Calculated properties

Compound	Symmetry	Theory	States at the Fermi level [per eV per atom]
Sr2Ag3	Cmcm	r²SCAN	0.46
CrRh2Ir	Amm2	r²SCAN	0.94
Ca2Ag2Sn	P4/mbm	r²SCAN	0.38
MgCu5In2	P4/mmm	r²SCAN	0.24
Fe2PtCu	I4/mmm	r²SCAN	0.57
Ni6GaB2	Immm	r²SCAN	0.41
La2BiSb	R-3m	r²SCAN+rVV10	0.078
MgRh6Zn5	Immm	r²SCAN	0.51
La2Mg4PdCu	Amm2	r²SCAN	0.48
Y2Pt4AlSn3	P-4m2	r²SCAN	0.50
CrFe3	Cmmm	r²SCAN	0.61
La2CuSn	P21/m	r²SCAN	0.58
K2Cd2PuTe4	C2/m	r²SCAN+rVV10	0.29
Ca2GaGe	P2_1/m	r²SCAN	0.37
Yb4Rh7As6	Im-3m	r²SCAN	1.45
BaPd4SnP2	P4/mmm	r²SCAN	0.59
Y4SiTe3	Cmmm	r²SCAN+rVV10	0.39
Zr2Pd9Ge	P4/mmm	r²SCAN	0.20
Ni3GaB	P6_3/mmc	r²SCAN	0.49
ordered Hf0.25Zr0.75V2	R3m	r²SCAN	1.46
CuAg4Au4	I4/mmm	r²SCAN	0.27
Sr3Ag2Sn7	P2/m	r²SCAN	0.33
YbCr2Si2	I4/mmm	r²SCAN	0.98
Sc2Si	Pnma	r²SCAN	0.45
Tb16B4Br23	C2/m	r²SCAN+rVV10	0.12
WNi6Pt5	Immm	r²SCAN	0.88
ordered TiTa1.5Nb0.5	P2_1/m	r²SCAN	1.39
AcRhPO	P4/nmm	r²SCAN	0.29
CaCuGe2	Cmcm	r²SCAN	0.27
Zr2Si	P-62m	r²SCAN	0.56
Y4CuAl	C2/c	r²SCAN	0.86
NaPd6Si4	P-6m2	r²SCAN	0.27